We ran SCAN+rVV10 on Mg3ZnSeTe3 (space group R3m) (remark: doubtful: it includes the strain energy of another functional's geometry) and found that its formation energy is -0.93 eV/atom. When MgZn3S2Se2 (space group R3m) is calculated with HSE06, the formation energy is -1.03 eV/atom. We ran PET-MAD-S 1.6+D3(BJ) (machine-learned potential) on Li6SbAs (space group P4/nmm) (superlattice, 2/2 stacking) and found that its formation energy is -0.80 eV/atom. When BaCaCu4In2 (space group Pmm2) is calculated with SevenNet-l3i5 (machine-learned potential), the formation energy is -0.17 eV/atom. We ran PBEsol on InAl2As2Sb (space group Cm) and found that its formation energy is -0.22 eV/atom. We ran r²SCAN on K2CdSiSe4 (space group I-4) and found that its formation energy is -1.02 eV/atom. We ran r²SCAN on HgCd2S2Se (space group I-4m2) and found that its formation energy is -0.58 eV/atom. When La2Cu2GeSn (space group P-6m2) is calculated with LDA, the formation energy is -0.61 eV/atom. We ran PBEsol on La5Si2O12 (space group C2/m) and found that its formation energy is -3.15 eV/atom. When TaPt2 (space group Cmcm) is calculated with MACE-MPA-0 (machine-learned potential), the formation energy is -0.76 eV/atom. When cubic spinel zinc germanate is calculated with PBEsol, the formation energy is -1.59 eV/atom. When WCu (space group P63/mmc) is calculated with r²SCAN, the formation energy is 1.21 eV/atom.